Simulation summary

Calculations on MgCu2SiSeTe3 (Cm) (+1.5% biaxial strain in the (001) plane) with PET-MAD-S 1.6 (machine-learned potential) yield an E_strain of 2.217 meV atom⁻¹ and an average in-plane stress (σxx + σyy)/2 (tensile > 0) of 0.892 GPa.
With r2SCAN meta-GGA, we obtain for half-Heusler TiPtGe (F-43m) (-1% axial strain in the [001] direction) an E_strain of 0.726 meV atom⁻¹ and a uniaxial stress (tension positive) of -1.249 GPa.
With MACE-MPA-0+D3(BJ) (machine-learned potential), we obtain for Sc2SiGeSe6 (R3) (biaxially strained by -3% in the (0001) plane) an E_strain of 16.14 meV atom⁻¹ and an average in-plane stress (σxx + σyy)/2 (tensile > 0) of -3.853 GPa.
Calculations on CdSnAs2 (P-4m2) (biaxially strained by -1.2% in the (001) plane) with r2SCAN meta-GGA (remark: doubtful: two programs disagree under PBEsol) yield an E_strain of 2.000 meV atom⁻¹ and an average in-plane stress (σxx + σyy)/2 (tensile > 0) of -0.902 GPa.
With r2SCAN meta-GGA, we obtain for A-type Y2O3 (shear strain of +1.8% between the [0001] and [11-20] directions) an E_strain of 1.204 meV atom⁻¹ and a shearing stress (τ) of 1.584 GPa.
Calculations on chalcopyrite CuGaS2 (-2% axial strain in the [110] direction) with PET-OMat-S (machine-learned potential) yield an E_strain of 2.173 meV atom⁻¹ and a uniaxial stress (tension positive) of -1.882 GPa.
Calculations on RuAsP (Pmn21) (biaxially strained by +1% in the (001) plane) with BEEF-vdW yield an E_strain of 3.412 meV atom⁻¹ and an average in-plane stress (σxx + σyy)/2 (tensile > 0) of 3.502 GPa.
Calculations on Sn3S5Se (P31m) (biaxially strained by +1.5% in the (0001) plane) with r²SCAN+D3(BJ) yield an E_strain of 4.967 meV atom⁻¹ and an average in-plane stress (σxx + σyy)/2 (tensile > 0) of 2.194 GPa.
With GGA-PBEsol, we obtain for Cd3ZnS3Te (Pm) (biaxially strained by +1% in the (010) plane) an E_strain of 1.371 meV atom⁻¹ and an average in-plane stress (σxx + σyy)/2 (tensile > 0) of 0.869 GPa.
Calculations on K2CdSnS4 (C2) (+0.8% uniaxial strain along [010]) with SevenNet-l3i5 (machine-learned potential) yield an E_strain of 0.058 meV atom⁻¹ and a uniaxial stress (tension positive) of 0.078 GPa.
Calculations on L-Mg2NF (biaxially strained by +2% in the (110) plane) with PET-OMat-S (machine-learned potential) yield an E_strain of 6.515 meV atom⁻¹ and an average in-plane stress (σxx + σyy)/2 (tensile > 0) of 4.492 GPa.
With r²SCAN+D4, we obtain for MgZnO2 (Pmn21) (biaxially strained by +0.8% in the (001) plane) an E_strain of 0.602 meV atom⁻¹ and an average in-plane stress (σxx + σyy)/2 (tensile > 0) of 1.097 GPa.
Calculations on Ge2S3Se (Pm) (biaxially strained by -1% in the (100) plane) with DFT-LDA yield an E_strain of 2.348 meV atom⁻¹ and an average in-plane stress (σxx + σyy)/2 (tensile > 0) of -1.956 GPa.
Calculations on YFI2 (P63/mmc) (+3% biaxial strain in the (11-20) plane) with r²SCAN+D3(BJ) yield an E_strain of 7.173 meV atom⁻¹ and an average in-plane stress (σxx + σyy)/2 (tensile > 0) of 1.224 GPa.
Calculations on GaAlPSb (Pmm2) (+3% biaxial (010) strain at constant perpendicular cell length) with r2SCAN meta-GGA yield an E_strain of 21.11 meV atom⁻¹ and an average in-plane stress (σxx + σyy)/2 (tensile > 0) of 4.350 GPa.
With PET-MAD-S 1.6+D3(BJ) (machine-learned potential), we obtain for Hf3ZrO8 (P-4m2) (-2.25% biaxial strain in the (100) plane, other dimensions held) an E_strain of 15.57 meV atom⁻¹ and an average in-plane stress (σxx + σyy)/2 (tensile > 0) of -10.71 GPa.
Calculations on LaCu2Ga3 (P6/mmm) (biaxially strained by +1.6% in the (10-10) plane) with PET-OMat-S (machine-learned potential) yield an E_strain of 4.307 meV atom⁻¹ and an average in-plane stress (σxx + σyy)/2 (tensile > 0) of 2.388 GPa.
Calculations on Si5C (P3m1) (biaxially strained by +1.6% in the (0001) plane) with MACE-MPA-0 (machine-learned potential) yield an E_strain of 3.863 meV atom⁻¹ and an average in-plane stress (σxx + σyy)/2 (tensile > 0) of 2.262 GPa.
With MACE-MPA-0 (machine-learned potential), we obtain for Hg3ZnSe4 (R3m) (+1% biaxial strain in the (11-20) plane) an E_strain of 1.308 meV atom⁻¹ and an average in-plane stress (σxx + σyy)/2 (tensile > 0) of 0.723 GPa.
Calculations on orthorhombic LaTaO4 (+2% axial strain in the [010] direction) with rev-vdW-DF2 yield an E_strain of 2.314 meV atom⁻¹ and a uniaxial stress (tension positive) of 2.508 GPa.
With PET-MAD-S 1.6 (machine-learned potential), we obtain for MgScNO (P4/mmm) (+2.4% axial strain in the [001] direction) an E_strain of 5.034 meV atom⁻¹ and a uniaxial stress (tension positive) of 6.239 GPa.
Calculations on PdP2O6 (Pmna) (+3% axial strain in the [100] direction) with MACE-MPA-0 (machine-learned potential) yield an E_strain of 3.914 meV atom⁻¹ and a uniaxial stress (tension positive) of 2.799 GPa.
Calculations on Cu3Ni3Sn2 (Fmmm) (biaxially strained by +1.5% in the (100) plane) with HSE06 hybrid DFT (remark: doubtful) yield an E_strain of 0.120 meV atom⁻¹.
With MACE-MPA-0 (machine-learned potential), we obtain for ilmenite-type ZnSiO3 (R-3) (-0.75% axial strain in the [1-100] direction) an E_strain of 0.458 meV atom⁻¹ and a uniaxial stress (tension positive) of -2.095 GPa.
Calculations on YTlSSe (P-6m2) (-1.2% uniaxial strain along [0001]) with PET-MAD-S 1.6 (machine-learned potential) yield an E_strain of 0.738 meV atom⁻¹ and a uniaxial stress (tension positive) of -0.721 GPa.
Calculations on FrCsAt2 (P4/mmm) (-0.8% biaxial strain in the (001) plane) with r2SCAN meta-GGA yield an E_strain of 0.519 meV atom⁻¹ and an average in-plane stress (σxx + σyy)/2 (tensile > 0) of -0.195 GPa.
Calculations on CsCl-type CoSi (Pm-3m) (+4.5% shear strain between [001] and [110]) with PET-OMat-S (machine-learned potential) yield an E_strain of 5.532 meV atom⁻¹ and a shearing stress (τ) of 3.705 GPa.
With r2SCAN meta-GGA, we obtain for Cu2HgBrCl2I (P1) (+0.8% biaxial strain in the (001) plane) an E_strain of 0.212 meV atom⁻¹ and an average in-plane stress (σxx + σyy)/2 (tensile > 0) of 0.156 GPa.
With r²SCAN+D3(BJ), we obtain for In4Se5S (Cm) (+1.2% axial strain in the [010] direction) an E_strain of 0.986 meV atom⁻¹ and a uniaxial stress (tension positive) of 1.021 GPa.
Calculations on Ba2MgF6 (I4/mmm) (biaxially strained by +1.5% in the (001) plane) with PET-MAD-S 1.6+D3(BJ) (machine-learned potential) yield an E_strain of 2.659 meV atom⁻¹ and an average in-plane stress (σxx + σyy)/2 (tensile > 0) of 1.868 GPa.
Calculations on NaCl-type MgSe (-2.25% axial strain in the [111] direction) with SCAN+rVV10 yield an E_strain of 3.910 meV atom⁻¹ and a uniaxial stress (tension positive) of -2.684 GPa.
With WC, we obtain for BeZnSe2 (P3m1) (-3% axial strain in the [0001] direction) an E_strain of 8.206 meV atom⁻¹ and a uniaxial stress (tension positive) of -4.272 GPa.